Computed values

Mg2Ga5Al2 in P-1 | r2SCAN | Bader volume averaged over Mg sites 6.6 Å^3 | Bader volume averaged over Ga sites 25.2 Å^3 | Bader volume averaged over Al sites 14.9 Å^3
HgSn2Bi2 in C2/m | r2SCAN+rVV10 | elastic stiffness C11 63.6 GPa | elastic stiffness C12 57.4 GPa | elastic stiffness C13 29.3 GPa | elastic stiffness C22 94.2 GPa | elastic stiffness C23 34.0 GPa | elastic stiffness C33 68.4 GPa
TlNaFr<sub>2</sub>F<sub>6</sub> in Fm-3m, #225 | r2SCAN | ΔH<sub>f</sub> -2.65 eV/atom
Al<sub>5</sub>Ca<sub>3</sub> in P6<sub>3</sub>/mmc, #194 | r2SCAN | minimum Al–Al interatomic distance 2.71 Å | NN Ca–Al separation 3.10 Å
Pd<sub>3</sub>V in P6<sub>3</sub>/mmc, #194 | r2SCAN | bare intraband plasma frequency ħω_p 3.98 eV | lowest principal unscreened plasma frequency 3.33 eV | lowest plasmon frequency 8.84 eV | −ε′/ε″ (633 nm) 0.05 | solar absorptivity of the opaque material 35 % | daylight transmittance of a 10 nm film 14 %
CoNiP<sub>2</sub>O<sub>7</sub> in C2, #5 | r2SCAN+U | electric field gradient (EFG) V<sub>zz</sub> at nickel nuclei 3.07 ×10²¹ V/m² | Ni-site field-gradient asymmetry parameter 0.19 | Ni quadrupolar coupling constant C<sub>Q</sub> (absolute value) 12.0 MHz | maximum nickel nuclear quadrupole resonance (NQR) frequency 6.06 MHz | electric field gradient (EFG) V<sub>zz</sub> at cobalt nuclei 8.96 ×10²¹ V/m² | Co-site field-gradient asymmetry parameter 0.13
LaYPdZn in Amm2 | r2SCAN | n(La 5d) per atom summed over filled states 2.5 | band center ε_5d − E<sub>F</sub> of occupied La states -1.79 eV | n(La 4f) per atom summed over filled states 0.2 | band center ε_4f − E<sub>F</sub> of occupied La states -1.57 eV | n(Y 4d) per atom summed over filled states 2.0 | band center ε_4d − E<sub>F</sub> of occupied Y states -1.69 eV
BaCo2Al9 in P6/mmm | r2SCAN | bare intraband plasma frequency ħω_p 3.14 eV | lowest principal unscreened plasma frequency 2.71 eV | lowest plasmon frequency 13.55 eV | solar absorptivity of the opaque material 45 % | daylight transmittance of a 10 nm film 16 % | hyperbolic spectral bandwidth Δ(ħω) 0.06 eV